When an O atom (bonded to 1 Ga at 1.84 Å, 1 Zn at 1.96 Å and 1 In at 2.05 Å; 1.5 Å from the defect's centre; 5.9 Å into the amorphous In3GaZn2O8 from the interface) at an O vacancy (charge 0; 6.8 Å into the amorphous In3GaZn2O8 from the interface) in a stack of amorphous Al2O3/amorphous In3GaZn2O8 heterostructure is calculated with HSE06 ΔSCF (remark: atoms' shifts narrowly missed their lab check; one small model of the interface; includes a wider rearrangement of the stack; atoms move off their sites), the O 1s XPS peak shift toward higher binding energy from the average position inside the amorphous In3GaZn2O8 before the defect is introduced is -0.04 eV. We ran r2SCAN on a Zn atom (bonded to 4 O; 3.78 Å from the defect) at an O vacancy (charge +2; the missing O was bonded to 2 Ga and 1 Zn; nearest metals Zn at 2.8 Å, Ga at 2.9 Å, Ga at 3.0 Å, Zn at 3.0 Å and Ga at 3.3 Å) in a-Ga-Zn-O (cation ratio Ga:Zn = 1:2) (remark: not checked against measurements; a learned potential made the glass; includes a lasting rearrangement of the glass; without the cell's charged background, about 0.2 eV higher per unit of positive charge; with the core hole its sign may differ) and found that its Zn 1s binding energy shift in the initial-state approximation, relative to the Zn mean in the pristine film is -0.01 eV and its change in the atom's initial-state Zn 1s binding energy on introducing the defect is 0.05 eV.